When the (11-20) facet of Al2CuNiCo (P3m1) (7.8 Å thick) is calculated with r²SCAN, the electronic density of states near the Fermi level (within about 0.2 eV) is 0.665 states/eV per atom.

We ran optB88-vdW on the (100) facet of PtIrYSi2 (P4/nmm) (6.1 Å thick) and found that its electronic density of states near the Fermi level (within about 0.2 eV) is 0.820 states/eV per atom.

When the (11-20) surface of Zr4C3P (R-3m) (5.1 Å film) is calculated with HSE06, the electronic density of states near the Fermi level (within about 0.2 eV) is 0.307 states/eV per atom.

When the (311) surface of Te (Pm-3m) (9.5 Å film) is calculated with WC (remark: doubtful), the electronic density of states near the Fermi level (within about 0.2 eV) is 0.429 states/eV per atom.